First-principles data

Nd5NSe4 (No. 166)
functional: r²SCAN
formation energy per atom: -2.0 eV atom⁻¹

Sn2As (No. 166)
functional: rev-vdW-DF2
formation energy per atom: 0.0 eV atom⁻¹

CaTa2O6 (Pbcn)
functional: r²SCAN
formation energy per atom: -3.3 eV atom⁻¹

NaNb12C9S6 (No. 162)
functional: r²SCAN
formation energy per atom: -0.9 eV atom⁻¹

LuWN3 (P21/m)
functional: r²SCAN
formation energy per atom: -1.2 eV atom⁻¹

NaMgZn2GaO5 (P21)
functional: r²SCAN
formation energy per atom: -2.0 eV atom⁻¹

GdH9C6O9 (No. 4)
functional: r²SCAN
formation energy per atom: -1.1 eV atom⁻¹

Ni3Ga4Ge3 (No. 229)
functional: r²SCAN
formation energy per atom: -0.1 eV atom⁻¹

Ni2PtAl3 (No. 164)
functional: r²SCAN
formation energy per atom: -0.8 eV atom⁻¹

Sn5O(AsO4)6 (R-3)
functional: r²SCAN
formation energy per atom: -1.5 eV atom⁻¹

Ti6GaC5Sb (P3m1)
functional: r²SCAN
formation energy per atom: -0.8 eV atom⁻¹

RbKBa4SbAsO2 (No. 51)
functional: r²SCAN+rVV10
formation energy per atom: -1.7 eV atom⁻¹

Zr2Ir6B (No. 225)
functional: r²SCAN
formation energy per atom: -0.9 eV atom⁻¹

ZnRhO3 (No. 12)
functional: r²SCAN
formation energy per atom: -1.1 eV atom⁻¹

Mg2Sb4SiBr8 (P3m1)
functional: r²SCAN+rVV10
formation energy per atom: -0.9 eV atom⁻¹

Bi3Sb2Br2 (R-3m)
functional: r²SCAN+D4
formation energy per atom: -0.2 eV atom⁻¹

Ga2Ge2O7 (No. 14)
functional: r²SCANh
formation energy per atom: -1.9 eV atom⁻¹

LiSrNi (No. 189)
functional: r²SCAN
formation energy per atom: 0.2 eV atom⁻¹

Sr2Mg12Mn4Rh9Pd8 (No. 160)
functional: r²SCAN+rVV10
formation energy per atom: -0.5 eV atom⁻¹

Tl2SrTi2O6 (No. 139)
functional: GGA-PBEsol
formation energy per atom: -2.4 eV atom⁻¹

Ag3BiF6 (No. 14)
functional: r²SCAN+rVV10
formation energy per atom: -1.7 eV atom⁻¹

Hf19C16As4 (No. 164)
functional: r²SCAN+rVV10
formation energy per atom: -1.1 eV atom⁻¹

Sc2Ti6N7 (Fm-3m)
functional: r²SCAN
formation energy per atom: -1.9 eV atom⁻¹

TlYS2 (No. 166)
functional: r²SCAN+rVV10
formation energy per atom: -1.7 eV atom⁻¹